{"compound": "hexagonal La2O3", "space_group": "P-3m1", "system": "Y on La's site next to interstitial H, charge -1", "method": "DFT-r2SCAN", "remark": "such values missed their lab check", "defect-induced change in the 1s binding energy of one oxygen atom 4.9 Å from the center of the defect (initial-state model, relative to the perfect crystal) [eV]": -0.08, "defect-induced change in the 1s binding energy of one oxygen atom 5.0 Å from the center of the defect (initial-state model, relative to the perfect crystal) [eV]": -0.06}
{"compound": "alpha-Al2O3", "space_group": "R-3c", "system": "Zn on Al's site next to Zr on Al's site, charge 0", "method": "DFT-r2SCAN", "remark": "such values missed their lab check", "initial-state EB(defective) − EB(pristine) for O 1s, averaged over 3 atoms 1.6 Å from the defect center [eV]": -0.09, "initial-state EB(defective) − EB(pristine) for O 1s, averaged over 3 atoms 2.7 Å from the defect center [eV]": -0.21, "initial-state EB(defective) − EB(pristine) for O 1s, averaged over 3 atoms 3.0 Å from the defect center [eV]": 0.30, "initial-state EB(defective) − EB(pristine) for O 1s, averaged over 2 atoms 4.6 Å from the defect center [eV]": -0.15}
{"compound": "β-gallium oxide", "space_group": "C2/m", "system": "Sn-Ca pair (SnGa–CaGa), q = 0, 6-fold coordinated Ga site, host Ga–O bond lengths 1.94–2.07 Å", "method": "DFT-r2SCAN", "remark": "such values missed their lab check", "initial-state EB(defective) − EB(pristine) for O 1s, averaged over 2 atoms 1.5 Å from the defect center [eV]": -0.07, "oxygen 1s initial-state core-level shift (CLS) in binding energy with respect to the pristine crystal, for the one atom with the lower value among 2 inequivalent types 2.5 Å from the center of the defect [eV]": -0.72, "O 1s BE shift vs. defect-free bulk in the initial-state approximation (single atom 2.5 Å from the defect centre, higher-valued of 2 environments at this distance) [eV]": 0.42, "defect-induced change in the 1s binding energy of one oxygen atom 2.6 Å from the center of the defect (initial-state model, relative to the perfect crystal) [eV]": 0.32, "defect-induced change in the 1s binding energy of one oxygen atom 2.7 Å from the center of the defect (initial-state model, relative to the perfect crystal) [eV]": -0.47, "defect-induced change in the 1s binding energy of one oxygen atom 3.3 Å from the center of the defect (initial-state model, relative to the perfect crystal) [eV]": 0.38}
{"compound": "rutile TiO2", "space_group": "P42/mnm", "system": "Mo on Ti's site, charge +2", "method": "DFT-r2SCAN", "remark": "such values missed their lab check", "oxygen 1s initial-state core-level shift (CLS) in binding energy with respect to the pristine crystal, for the one atom with the lower value among 2 inequivalent types 3.6 Å from the center of the defect [eV]": -0.07, "oxygen 1s initial-state chemical shift in binding energy, referenced to the perfect lattice and averaged over the 2 atoms in the higher-valued of 2 distinct sets lying 3.6 Å from the centre of the defect [eV]": 0.00, "initial-state EB(defective) − EB(pristine) for O 1s, averaged over 2 atoms 4.6 Å from the defect center [eV]": 0.13}
{"compound": "bixbyite In2O3", "space_group": "Ia-3", "system": "Ga on In's site next to Si on In's site, charge +1, on the In site with 6 O at 2.13 to 2.23 Å", "method": "DFT-r2SCAN", "remark": "such values missed their lab check", "defect-induced change in the 1s binding energy of one oxygen atom 2.9 Å from the center of the defect (initial-state model, relative to the perfect crystal) [eV]": 0.11, "defect-induced change in the 1s binding energy of one oxygen atom 3.3 Å from the center of the defect (initial-state model, relative to the perfect crystal) [eV]": 0.63, "oxygen 1s initial-state core-level shift (CLS) in binding energy with respect to the pristine crystal, for the one atom with the lower value among 2 inequivalent types 3.5 Å from the center of the defect [eV]": 0.24, "O 1s BE shift vs. defect-free bulk in the initial-state approximation (single atom 3.5 Å from the defect centre, higher-valued of 2 environments at this distance) [eV]": 0.52, "defect-induced change in the 1s binding energy of one oxygen atom 3.9 Å from the center of the defect (initial-state model, relative to the perfect crystal) [eV]": 0.54, "defect-induced change in the 1s binding energy of one oxygen atom 4.3 Å from the center of the defect (initial-state model, relative to the perfect crystal) [eV]": -0.41}
{"compound": "HZO (HfZrO4)", "space_group": "Pc", "system": "Ta-Mg pair (TaHf–MgHf), polar orthorhombic, layer-by-layer Hf/Zr ordering on (001), defect charge -1", "method": "DFT-r2SCAN", "remark": "such values missed their lab check", "oxygen 1s initial-state core-level shift (CLS) in binding energy with respect to the pristine crystal, for the one atom with the lower value among 2 inequivalent types 3.0 Å from the center of the defect [eV]": -0.54, "O 1s BE shift vs. defect-free bulk in the initial-state approximation (single atom 3.0 Å from the defect centre, higher-valued of 2 environments at this distance) [eV]": -0.47, "defect-induced change in the 1s binding energy of one oxygen atom 3.2 Å from the center of the defect (initial-state model, relative to the perfect crystal) [eV]": 0.14, "defect-induced change in the 1s binding energy of one oxygen atom 3.7 Å from the center of the defect (initial-state model, relative to the perfect crystal) [eV]": 0.27, "defect-induced change in the 1s binding energy of one oxygen atom 3.8 Å from the center of the defect (initial-state model, relative to the perfect crystal) [eV]": -0.57, "oxygen 1s initial-state core-level shift (CLS) in binding energy with respect to the pristine crystal, for the one atom with the lower value among 2 inequivalent types 3.9 Å from the center of the defect [eV]": -0.15}
{"compound": "disilicon dinitride oxide (Si2N2O)", "space_group": "Cmc21", "system": "N-site vacancy (VN), net charge +3 e", "method": "DFT-r2SCAN", "remark": "such values missed their lab check; metastable, as the same atoms form a lower defect; a lower, rearranged state exists", "defect-induced change in the 1s binding energy of one oxygen atom 2.7 Å from the center of the defect (initial-state model, relative to the perfect crystal) [eV]": 2.75, "nitrogen 1s initial-state core-level shift (CLS) in binding energy with respect to the pristine crystal, for the one atom with the lower value among 2 inequivalent types 2.8 Å from the center of the defect [eV]": 1.90, "N 1s BE shift vs. defect-free bulk in the initial-state approximation (single atom 2.8 Å from the defect centre, higher-valued of 2 environments at this distance) [eV]": 2.36, "defect-induced change in the 1s binding energy of one oxygen atom 2.8 Å from the center of the defect (initial-state model, relative to the perfect crystal) [eV]": 2.27, "initial-state N 1s core-level binding energy shift relative to the defect-free crystal for an atom 2.9 Å from the defect center (4th highest value among 4 inequivalent site types at that distance) [eV]": 1.75, "initial-state N 1s core-level shift (CLS, binding-energy scale) from the perfect lattice for one atom in the shell 2.9 Å from the defect center, ranked 3rd of the shell's 4 site classes by decreasing value [eV]": 1.93}
{"compound": "hafnon (hafnium silicate)", "system": "Si-F pair (SiHf–FO), net charge -1 e", "method": "DFT-r2SCAN", "remark": "such values missed their lab check", "defect-induced change in the 1s binding energy of one oxygen atom 3.1 Å from the center of the defect (initial-state model, relative to the perfect crystal) [eV]": 0.12, "defect-induced change in the 1s binding energy of one oxygen atom 3.3 Å from the center of the defect (initial-state model, relative to the perfect crystal) [eV]": -0.14, "defect-induced change in the 1s binding energy of one oxygen atom 3.4 Å from the center of the defect (initial-state model, relative to the perfect crystal) [eV]": -0.15, "defect-induced change in the 1s binding energy of one oxygen atom 3.6 Å from the center of the defect (initial-state model, relative to the perfect crystal) [eV]": 0.01, "initial-state EB(defective) − EB(pristine) for O 1s, averaged over 2 atoms 3.7 Å from the defect center [eV]": -0.03}
{"compound": "tetragonal strontium titanate", "system": "Pd-on-Ti substitution (PdTi), net charge 0 e", "method": "DFT-r2SCAN", "remark": "such values missed their lab check", "initial-state EB(defective) − EB(pristine) for O 1s, averaged over 6 atoms 2.0 Å from the defect center [eV]": 0.46, "defect-induced change in the 1s binding energy of one oxygen atom 4.5 Å from the center of the defect (initial-state model, relative to the perfect crystal) [eV]": 0.05}
{"compound": "low quartz (silica)", "system": "Li-Ge pair (Li(i)–Ge(Si)), net charge +1 e", "method": "DFT-r2SCAN", "remark": "such values missed their lab check", "defect-induced change in the 1s binding energy of one oxygen atom 0.8 Å from the center of the defect (initial-state model, relative to the perfect crystal) [eV]": 1.63, "defect-induced change in the 1s binding energy of one oxygen atom 2.3 Å from the center of the defect (initial-state model, relative to the perfect crystal) [eV]": 1.09, "defect-induced change in the 2p binding energy of one silicon atom 2.3 Å from the center of the defect (initial-state model, relative to the perfect crystal) [eV]": 1.20, "defect-induced change in the 1s binding energy of one oxygen atom 2.7 Å from the center of the defect (initial-state model, relative to the perfect crystal) [eV]": 1.05, "defect-induced change in the 1s binding energy of one oxygen atom 2.8 Å from the center of the defect (initial-state model, relative to the perfect crystal) [eV]": 1.47, "defect-induced change in the 1s binding energy of one oxygen atom 2.9 Å from the center of the defect (initial-state model, relative to the perfect crystal) [eV]": 1.50}
{"compound": "monoclinic ZrO2", "space_group": "P21/c", "system": "C on O's site next to Nb on Zr's site, charge +3, on the O site with 3 Zr at 2.05 to 2.16 Å", "method": "DFT-r2SCAN", "remark": "such values missed their lab check", "O 1s BE shift vs. defect-free bulk in the initial-state approximation (single atom 3.3 Å from the defect centre, higher-valued of 2 environments at this distance) [eV]": 0.87, "oxygen 1s initial-state core-level shift (CLS) in binding energy with respect to the pristine crystal, for the one atom with the lower value among 2 inequivalent types 3.4 Å from the center of the defect [eV]": 0.48, "O 1s BE shift vs. defect-free bulk in the initial-state approximation (single atom 3.4 Å from the defect centre, higher-valued of 2 environments at this distance) [eV]": 0.59, "defect-induced change in the 1s binding energy of one oxygen atom 3.5 Å from the center of the defect (initial-state model, relative to the perfect crystal) [eV]": 0.50}
{"compound": "cubic Y2O3", "space_group": "Ia-3", "system": "Ca on Y's site next to Zr on Y's site, charge 0, on the Y site with 6 O at 2.28 Å and the Y site with 6 O at 2.25 to 2.33 Å", "method": "DFT-r2SCAN", "remark": "such values missed their lab check", "defect-induced change in the 1s binding energy of one oxygen atom 3.2 Å from the center of the defect (initial-state model, relative to the perfect crystal) [eV]": 0.35, "defect-induced change in the 1s binding energy of one oxygen atom 3.8 Å from the center of the defect (initial-state model, relative to the perfect crystal) [eV]": 0.33, "initial-state EB(defective) − EB(pristine) for O 1s, averaged over 2 atoms 3.9 Å from the defect center [eV]": -0.34}